First-principles data

phosphorus on Si sites in the tetragonal WSi₂(110) / Ta-terminated WC-type TaN(0001) coincidence interface, one impurity atom per 0.71 nm², near-coincidence match of 4:9 surface cells, in-plane rotation 0.2°, misfit accommodated by straining TaN 3.1% and 2.3% by r²SCAN (remark: not checked against measurements; an idealized interface, with no sites tried inside the TaN) -> E_seg at the most stable segregation site, relative to a substitutional site in bulk WSi₂ (negative if bound) -0.60 eV
Si-site Cu at the symmetric tilt grain boundary with (114) boundary plane and [1-10] tilt axis in C11b WSi₂, solute coverage of one atom per 0.82 nm² by GGA-PBEsol (remark: not checked against measurements) -> E_seg at the most stable segregation site, relative to a substitutional site in bulk WSi₂ (negative if bound) -0.87 eV
Al_W at the coincidence interface of tetragonal WSi₂(110) with 3C-SiC(111) terminated by Si, one impurity atom per 0.71 nm², near-coincidence match of 4:9 surface cells, in-plane rotation 0.2°, misfit accommodated by straining SiC -1.7% and -2.5% by RPBE (remark: not checked against measurements; an idealized interface, with no sites tried inside the SiC) -> E_seg at the most stable segregation site, relative to a substitutional site in bulk WSi₂ (negative if bound) -1.73 eV
S substituting for Si at the coincidence interface of tetragonal WSi2(110) with Ti-terminated TiN(111), substituting on the most open Si site, one solute atom per 0.71 nm², matched at 4:9 surface cells, rotated by 0.2°, TiN strained by 1.2% and 0.4% by r²SCAN (remark: not checked against measurements; an idealized interface, with no sites tried inside the TiN) -> solute binding energy relative to a substitutional site in bulk WSi₂, negative if bound -0.93 eV